r2SCAN+U run on Li2Mn3GeO8 (C2/m) finished: formation energy = -2.08 eV/atom